First-principles data

## interstitial H atom close to the interface of amorphous HfO₂ with single-layer WSe₂, 4.0 Å into the amorphous HfO2 from interface 1, bonded to 1 O at charge +1, bonded to 2 Hf at charge -1
HISS results
remark: one site in one model; shallow levels aren't counted
ground-state charge for an electron chemical potential at the VBM of monolayer WSe₂: 1 e
net charge of the most stable defect state when the Fermi level is aligned with the CBM of the WSe₂ monolayer: -1 e

## tungsten vacancy close to the h-BN/ML-WSe₂ interface, 3.2 Å into the monolayer WSe2 from interface 2, at a site bonded to 6 Se
r2SCAN+rVV10 results
remark: one site in one model; shallow levels aren't counted; includes a wider rearrangement of the stack; the carrier is trapped on other atoms nearby
ground-state charge for an electron chemical potential at the VBM of monolayer WSe₂: 0.00 e
net charge of the most stable defect state when the Fermi level is aligned with the CBM of the WSe₂ monolayer: -2 e